Formula, Symmetry, System, Functional, Calculated bandgap energy [eV], measured
Cd2Zn2Hg2S3Se3, P1, "75% unlike-species pairs, P1 ordering", hybrid DFT (HSE06), 1.38, -
MnTeS2, R-3m, (0001)-plane biaxial strain: +2%, DFT-LDA, 0.00, -
lithium oxide, P42/mnm, -, QSGW, 7.63, Li2O (Fm-3m): band gap = 8.0 eV (single crystal)
LuRbO2, R-3m, -, hybrid DFT (HSE06), 2.01, -
ordered WS0.5SeTe0.5, P3m1, -, HSEsol, 1.10, -
Ti4CoCu3 intermetallic, I4mm, (001)-plane biaxial strain: -1.6%, hybrid DFT (HSE06), 0.00, -
Ag3AuHg2O8, P-1, -2% uniaxial strain along [100], hybrid DFT (HSE06), 1.92, -
famatinite (Cu3SbS4), -, "uniaxial ε_[001] = +1%, ε⊥ = 0", PBEsol+D3, 0.00, "unstrained Cu3SbS4 (famatinite, I-42m): band gap = 0.74 eV (298 K)"